DFT results

When the reaction O-Si(nPr)(OMe)2* + H2O → O-Si(nPr)(OH)(OMe)* + MeOH (co-reactant's ligand exchange; following O-H* + Si(nPr)(OMe)3 → O-Si(nPr)(OMe)2* + MeOH; the grafted Si is bonded to one O of the surface) on a-SiO₂ with 4.1 OH/nm² (surface supercell of 1.45 nm²) is calculated with transition-state theory on rev-vdW-DF2//r2SCAN+rVV10 (remark: r2SCAN+rVV10 missed its lab check on barriers; one patch of a glass that a learned potential made), the log10 of the rate constant of crossing the barrier in s⁻¹ (from the adsorbed state, 300 °C) is 3.7 and the log10 of the rate constant of crossing the barrier in s⁻¹ (from the adsorbed state, 400 °C) is 4.8. We ran transition-state theory on ωB97M-V//r2SCAN+rVV10 on the etch step (*Si)3SiH + H2O(g) + H2O(g) → (*Si)2SiH(OH) + *SiH + H2O(g) (H2O breaking the Si-Si back bond, with a second H2O as the proton's relay) on Si(111) with one H bonded to every outermost Si atom (cell area 1.15 nm²) (remark: r2SCAN+rVV10 missed its lab check on barriers) and found that its log10 of the rate constant of crossing the barrier in s⁻¹ (from the adsorbed state, 25 °C) is -30.5, its log10 of the rate constant of crossing the barrier in s⁻¹ (from the adsorbed state, 250 °C) is -13.4 and its log10 of the rate constant of crossing the barrier in s⁻¹ (from the adsorbed state, 600 °C) is -4.3. When the reaction GeH3* → GeH2* + H* (decomposition of an adsorbed fragment; the group's H moves to a surface Si atom that is three or more bonds from its site, and its Ge atom bonds to a surface Si atom that is two bonds from its site) at the two atoms of one dimer (Ge-GeH3 and Ge-H) on otherwise clean Si(001)-2×1 (2.36 nm² cell) is calculated with transition-state theory on RPBE//r2SCAN+rVV10 (remark: r2SCAN+rVV10 missed its lab check on barriers; a bare dimer is flat rather than buckled in some state; a lower path may exist; a spin crossing wasn't calculated; a structure isn't fully relaxed), the log10 of the rate constant of crossing the barrier in s⁻¹ (400 °C) is 7.6, the log10 of the rate constant of crossing the barrier in s⁻¹ (600 °C) is 8.8, the log10 of the rate constant of crossing the barrier in s⁻¹ (800 °C) is 9.5 and the log10 of the rate constant of crossing the barrier in s⁻¹ (1000 °C) is 10.0.